Q: What does r²SCAN give for the Hᵢ–Oᵢ complex in alpha-Ge (at the measured lattice, charge +1, C2 symmetry, local vibrational mode: the 2nd highest of 5, a bend or wag of H across its bond to O)?
A: The wave number within the harmonic approximation is 1109 1/cm, the harmonic frequency calculated in the 64-atom host supercell with one k-point is 1098 1/cm, the harmonic frequency with the defect's H replaced by D is 826 1/cm and the ¹⁸O-labelled mode wavenumber in the harmonic approximation (label replacing the ¹⁶O of the defect) is 1105 1/cm.

Task: estimate the rev-vdW-DF2 result for the band of the rock of CH3 bonded to C (the 2nd highest in wavenumber of 3 such; 2 modes per cell) at the reacting site after the step O-H* + Hf(NEtMe)4 → O-Hf(NEtMe)3* + HNEtMe on α-cristobalite SiO2(101) with 4.9 single silanols per nm² (1.6 nm² cell) (remark: such values missed their lab check in r2SCAN+rVV10; the product may have lower forms).
Answer: intensity-weighted band center in the harmonic approximation 868 1/cm

Q: What does r²SCAN give for Au on Si's site next to interstitial O in diamond cubic Si [Fd-3m] (charge +1, Cs symmetry, local vibrational mode: the highest of 2, an asymmetric Si-O-Si stretch)?
A: The wave number within the harmonic approximation is 1073 1/cm, the harmonic frequency calculated in the 64-atom host supercell with one k-point is 1073 1/cm and the ¹⁸O-labelled mode wavenumber in the harmonic approximation (label replacing the ¹⁶O of the defect) is 1024 1/cm.

Q: What does HSE06 at r2SCAN's lattice give for N on O's site next to Si on Ga's site in InGaZnO4 [P2/m] (Ga and Zn ordered in rows, charge 0, C1 symmetry, local vibrational mode: the highest of 4, shared by the defect's N and Si) (remark: its lab check passed, but had no case like this)?
A: The wave number within the harmonic approximation is 916 1/cm.

Task: estimate the PBEsol at r2SCAN's lattice result for the C_Al–Va_O complex in sapphire (Al₂O₃) (charge +3, C1 symmetry, local vibrational mode: the 3rd highest of 3, mostly of atoms other than the defect's C) (remark: its lab check passed, but had no case like this).
Answer: wave number within the harmonic approximation 1073 1/cm

Task: estimate the PBEsol result for the band of the bend of OH bonded to two Hf (the higher in wavenumber of 2 such; one mode per cell) at the reacting site after the step O-H* + O-HfCl3* → (O)2HfCl2* + HCl (earlier: HfCl4 binds at O-H and loses Cl as HCl) on hydroxylated monoclinic HfO2(-111), with 2.3 terminal OH and 2.3 bridging OH per nm² (1.3 nm² cell) (remark: such values missed their lab check in r2SCAN+rVV10; the product may have lower forms).
Answer: wave number (harmonic) 1127 1/cm

Q: What does ωB97X-D3(BJ) give for gaseous SnI2⁺ (doublet, rearranged, cation of: tin diiodide)?
A: The harmonic vibrational wavenumber (mode 1 of 3, in increasing order) is 119 1/cm, the harmonic vibrational wavenumber (mode 2 of 3, in increasing order) is 157 1/cm and the harmonic vibrational wavenumber (mode 3 of 3, in increasing order) is 227 1/cm.

Task: estimate the HSE06 at r2SCAN's lattice result for a Nᵢ center in beta-Si₃N₄ (charge +1, C1 symmetry, local vibrational mode: the highest of 2, mainly a stretch of N-N) (remark: the structure may be metastable in r2SCAN).
Answer: wave number within the harmonic approximation 1816 1/cm

Q: What does ωB97X-D3(BJ) give for gaseous MgF2 (name: magnesium difluoride)?
A: The harmonic vibrational wavenumber (mode 1 of 4, in increasing order) is 165 1/cm, the harmonic vibrational wavenumber (mode 2 of 4, in increasing order) is 167 1/cm, the harmonic vibrational wavenumber (mode 3 of 4, in increasing order) is 562 1/cm and the harmonic vibrational wavenumber (mode 4 of 4, in increasing order) is 876 1/cm.

Task: estimate the PBEsol at r2SCAN's lattice result for a Cᵢ center in zinc-blende SiGe [F4̄3m, No. 216] (an ordered alloy, charge 0, C2v symmetry, local vibrational mode: the 3rd highest of 3, mostly of atoms other than the defect's C).
Answer: harmonic frequency calculated in the 64-atom host supercell with one k-point 471 1/cm

Task: estimate the r²SCAN result for the Be_Ga–S_O complex in β-Ga₂O₃ [C2/m, No. 12] (charge +3, at a 6-fold site of Ga and a 4-fold site of O, C1 but nearly Cs symmetry, local vibrational mode: the 2nd highest of 3, an asymmetric O-S-O stretch) (remark: its lab check passed, but had no case like this; the structure may be metastable in r2SCAN).
Answer: wave number within the harmonic approximation 897 1/cm, ω_harm (³²S → ³⁴S at the defect S atom) 888 1/cm and ¹⁸O-labelled mode wavenumber in the harmonic approximation (label replacing one ¹⁶O at 1.58 Å from the S of the defect) 875 1/cm

Q: What does r²SCAN give for C on As's site next to interstitial H in zinc-blende GaAs [F-43m] (charge 0, C3v symmetry, local vibrational mode: the 2nd highest of 4, a bend or wag of H across its bond to C, 2-fold degenerate)?
A: The wave number within the harmonic approximation is 769 1/cm, the harmonic frequency calculated in the 64-atom host supercell with one k-point is 792 1/cm and the ω_harm (¹²C → ¹³C at the defect's C) is 763 1/cm.

Q: What does HSE06 at r2SCAN's lattice give for the Hᵢ–Oᵢ complex in bixbyite In₂O₃ (charge -1, C3 symmetry, local vibrational mode: the highest of 5, mainly a stretch of O-H)?
A: The wave number within the harmonic approximation is 3769 1/cm.

Q: What does PBEsol give for the band of the in-plane vibration of H bonded to three Co (mixed with the up-and-down vibration of H bonded to three Co; the highest in wavenumber of 4 such; 6 modes per cell) on Co(0001), with a full layer of H in fcc hollows (lateral cell size 0.8 nm²) (remark: such values missed their lab check in r2SCAN+rVV10)?
A: The intensity-weighted band center in the harmonic approximation is 1199 1/cm.

Q: What does RPBE at r2SCAN's lattice give for a Nᵢ center in baddeleyite (ZrO₂) (charge +2, C1 symmetry, local vibrational mode: the highest of 2) (remark: its lab check passed, but had no case like this)?
A: The wave number within the harmonic approximation is 1066 1/cm.

Q: What does r²SCAN give for the B_Ga–F_N complex in α-GaN (charge 0, C3v symmetry, local vibrational mode: the 3rd highest of 5) (remark: may lie within the host's longitudinal optical band)?
A: The wave number within the harmonic approximation is 778 1/cm.